DFT results

[DFT (PBEsol)] CuNaS4Y2 (Cmcm, orthorhombic), As_S center (next to 2 Cu), with 12.5% arsenic: lattice constant a = 3.802 Å, lattice constant b = 13.15 Å, lattice constant c = 13.60 Å, change in volume per atom = 1.657 %
[DFT (PBE)] MgN2Si (P3m1, trigonal): lattice constant a = 3.108 Å, lattice constant c = 5.303 Å, density = 3.009 g/cm³, mean distance to the nearest neighbour = 1.793 Å, mean distance from Mg to its 4 nearest neighbours = 2.019 Å [experiment: MgN2Si (Pna21): density = 3.12 g/cm³ (X-ray density, X-ray powder diffraction)]
[DFT (PBEsol)] Fe3Mn2 (C2/m, monoclinic): lattice constant a = 8.736 Å, lattice constant b = 2.773 Å, lattice constant c = 6.203 Å, density = 8.602 g/cm³, mean distance to the nearest neighbour = 2.390 Å, β of the conventional cell = 134.6 °
[DFT (PBEsol)] CaMgS2 (R-3m, rhombohedral): lattice constant a = 3.828 Å, lattice constant c = 18.71 Å
[DFT (PBEsol)] CSi3 (R3m, rhombohedral): lattice constant a = 3.313 Å, lattice constant c = 18.00 Å, density = 2.804 g/cm³, mean distance to the nearest neighbour = 2.016 Å, shortest distance between two atoms = 1.909 Å
[DFT (PBEsol)] Ti2AuCu (P4mm): lattice constant a = 3.192 Å, lattice constant c = 5.933 Å
[r2SCAN meta-GGA] MgO2Zn (Pm, monoclinic): lattice constant a = 5.580 Å, lattice constant b = 3.227 Å, lattice constant c = 7.882 Å, density = 4.271 g/cm³, mean distance to the nearest neighbour = 1.967 Å, β of the conventional cell = 90.07 °
[DFT (PBE)] SnSi3 (R3), Al substituting for Sn (site 3 of 3), 1 in 6: lattice constant a = 6.958 Å, lattice constant c = 20.06 Å, mean distance from the doped site to its 4 nearest neighbours = 2.528 Å, change in volume per atom = -1.617 %
[DFT-LDA] GaN2Sc (R-3m, rhombohedral): lattice constant a = 3.083 Å, lattice constant c = 14.64 Å
[DFT (PBEsol)] CaCd2P2 (P-3m1, trigonal): lattice constant a = 4.252 Å, lattice constant c = 6.931 Å [experiment: a = 4.277, c = 7.031 Å (CaAl2Si2 type, X-ray diffraction)]
[DFT (PBEsol)] HfZrGe2O8 (I-4), Bi substituting for Ge (site 2 of 2), 1 in 4: lattice constant a = 4.976 Å, lattice constant c = 10.54 Å, mean distance from the doped site to its 4 nearest neighbours = 2.100 Å, change in volume per atom = 5.598 %
[DFT (PBE)] MgPbC2N4 (C2/m): lattice constant a = 10.01 Å, lattice constant b = 3.559 Å, lattice constant c = 6.513 Å
[PBE+D3(BJ)] Ga4SeS3 (P3m1), I substituting for Se, 1 in 4: lattice constant a = 3.663 Å, lattice constant c = 15.68 Å, mean distance from the doped site to its 3 nearest neighbours = 2.821 Å, change in volume per atom = 1.293 %
[DFT (PBE)] CuAlSSe (Cm), Cl substituting for S, under -2.25% of biaxial strain in the (11-20) plane (on the ordered crystal's own axes), 11.1% Cl: lattice constant a = 6.573 Å, lattice constant b = 4.031 Å, lattice constant c = 6.650 Å, mean distance from the doped site to its 4 nearest neighbours = 2.692 Å, change in volume per atom = 2.421 %
[DFT (PBEsol)] rock-salt CsH (Fm-3m, cubic), K_Cs center, 1 of 27 replaced: lattice constant a = 6.237 Å, mean distance from the doped site to its 6 nearest neighbours = 2.964 Å, change in volume per atom = -1.089 %
[r2SCAN meta-GGA] CNNbTa (P3m1, trigonal), O_N center, with 25% oxygen: lattice constant a = 2.994 Å, lattice constant c = 5.760 Å, mean distance from the doped site to its 6 nearest neighbours = 2.287 Å, change in volume per atom = 0.141 %